Formula	Case	Method	Remark	Vacuum level with the adsorbate relative to that of the adsorbate-free surface [eV]
hydroxylated α-cristobalite SiO₂(101) (single silanols, 4.9 OH/nm²)	adsorbed product of the step O-Hf(C5H5)(NMe2)2* + iPrOH → O-Hf(C5H5)(NMe2)(OiPr)* + HNMe2 (earlier: HfCp(NMe2)3 binds at O-H and loses NMe2 as HNMe2), coverage 0.61 per nm²	r2SCAN on r2SCAN+rVV10 geometries	the product may have lower forms	-0.62